First-principles data

compound	symmetry	theory	result
trigonal CdRu2O6	P-31m	DFT (r2SCAN)	minimum Ru–O interatomic distance 1.94 Å; minimum Cd–O interatomic distance 2.31 Å
ZrTi4Te8	R-3m	r2SCAN+rVV10	minimum Ti–Te interatomic distance 2.75 Å; minimum Zr–Te interatomic distance 2.85 Å
orthorhombic YPd6Zn6	Immm	DFT (r2SCAN)	nearest-neighbour Zn–Zn distance 2.54 Å; minimum Pd–Zn interatomic distance 2.60 Å; minimum Y–Pd interatomic distance 2.97 Å
hexagonal Dy12Mn5C15	P-62m	DFT (r2SCAN)	nearest-neighbour C–C distance 1.34 Å; minimum Mn–C interatomic distance 1.77 Å; minimum Dy–C interatomic distance 2.35 Å
Sr4N2Te	Cmcm	r2SCAN+rVV10	minimum Sr–N interatomic distance 2.53 Å; minimum Sr–Te interatomic distance 3.19 Å
cubic La2AgZn	Fm-3m	DFT (r2SCAN)	minimum La–Ag interatomic distance 3.28 Å; minimum La–Zn interatomic distance 3.28 Å
orthorhombic YIrSi2	Immm	DFT (r2SCAN)	nearest-neighbour Si–Si distance 2.37 Å; minimum Ir–Si interatomic distance 2.38 Å; minimum Y–Si interatomic distance 2.88 Å; minimum Y–Ir interatomic distance 3.10 Å
rhombohedral Cs4PCl	R-3m	r2SCAN+rVV10	minimum Cs–P interatomic distance 3.30 Å; minimum Cs–Cl interatomic distance 3.58 Å
La5Fe3Al2	I213	DFT (r2SCAN)	minimum Fe–Al interatomic distance 2.59 Å; minimum La–Fe interatomic distance 2.78 Å
tetragonal Tl2Ba4Cu2HgO10	I4/mmm	r2SCAN+U	minimum Cu–O interatomic distance 1.94 Å; minimum Hg–O interatomic distance 1.97 Å; minimum Tl–O interatomic distance 1.98 Å; minimum Ba–O interatomic distance 2.70 Å
tetragonal Ca5Ga2Si	I4/mcm	DFT (r2SCAN)	nearest-neighbour Ga–Ga distance 2.44 Å; minimum Ca–Ga interatomic distance 3.14 Å; minimum Ca–Si interatomic distance 3.27 Å
Ba3Cu2In9	Immm	DFT (r2SCAN)	minimum Cu–In interatomic distance 2.71 Å; nearest-neighbour In–In distance 2.96 Å; minimum Ba–In interatomic distance 3.56 Å
orthorhombic CrCo2	Cmcm	DFT (r2SCAN)	minimum Cr–Co interatomic distance 2.46 Å; nearest-neighbour Co–Co distance 2.48 Å
tetragonal PbBiNpO6	P42nm	DFT (r2SCAN)	minimum Np–O interatomic distance 1.90 Å; minimum Bi–O interatomic distance 2.10 Å; minimum Pb–O interatomic distance 2.33 Å
Sr3Zn4Al2	C2/m	DFT (r2SCAN)	minimum Zn–Al interatomic distance 2.60 Å; minimum Sr–Zn interatomic distance 3.19 Å
Sr2ScPd3Sb4	P-4m2	DFT (r2SCAN)	minimum Pd–Sb interatomic distance 2.71 Å; minimum Sc–Sb interatomic distance 2.84 Å; minimum Sr–Pd interatomic distance 3.51 Å